{"compound": "h-BN", "space_group": "P63/mmc", "system": "boron-vacancy pair (BN–VN), at the measured lattice, charge 0, spin 1/2, about Cs symmetry, nucleus: B with 1 N at 1.49 Å and 1 B at 1.63 Å, 1.63 Å from the atom with the most spin", "method": "hybrid DFT (HSE06)", "remark": "the sign means little, as η is near 1", "¹¹B quadrupolar coupling constant CQ [MHz]": 3.50, "η_EFG": 0.99}